When a C vacancy near the interface of SiO2 on 4H-SiC(11-20) (3.8 Å into the 4H-SiC from interface 2, at a site bonded to 4 Si) is calculated with HSE06 hybrid DFT (remark: one site in one model; includes a wider rearrangement of the stack; this method missed its lab check), the (+2/0) charge transition level above the VBM of 4H-SiC is 1.19 eV, the +2/0 ionization level below the CBM of 4H-SiC is 1.95 eV, the thermodynamic transition level ε(+2/0) relative to the valence band maximum of amorphous SiO₂ is 3.31 eV and the CTL (+2/0) depth below the a-SiO₂ CBM is 4.16 eV.
We ran TASK on interstitial H near the interface of Al2O3 on 4H-SiC(0001) (1.2 Å into the amorphous Al2O3 from interface 1, the Si face, (0001), of 4H-SiC against Al2O3, bonded to 1 O at charge +1, bonded to 2 Al at charge -1) (remark: one site in one model; the glass itself may hold the carrier; includes a wider rearrangement of the stack; its depth differs with its charge; the same calculation in HSE06 missed its lab check) and found that its (+1/-1) charge transition level above the VBM of 4H-SiC is 2.09 eV.